r²SCAN run on tetragonal Ir4TaMg3 [P4/mmm], (113) surface finished: γ_surf = 2.36 J/m²
r²SCAN run on BaIn2Te4 [Cccm], (023) surface finished: γ_surf = 0.29 J/m²
r²SCAN run on orthorhombic In5Mg7 [Cmmm], (041) surface finished: γ_surf = 0.61 J/m²
GGA-PBEsol run on Pd, (100) surface finished: γ_surf = 1.94 J/m²; vs observed: Pd (fcc, Fm-3m): mean surface energy = 2.1 J/m²
r²SCAN run on Sr5Al6 [P-6m2], (10-13) surface finished: γ_surf = 0.75 J/m²
r²SCAN run on Au5CdAl2 [Immm], (105) surface finished: γ_surf = 0.80 J/m²
r²SCAN run on hexagonal AlSrGe [P-6m2], (0001) surface finished: γ_surf = 0.87 J/m²
r²SCAN run on Ti2SiC MAX phase, (10-12) surface finished: γ_surf = 2.41 J/m²